Compound  Space group  Functional  net spin moment [μB per atom]
Ga3 Ti1 Zr4  Pmm2, No. 25  r2SCAN meta-GGA  0.0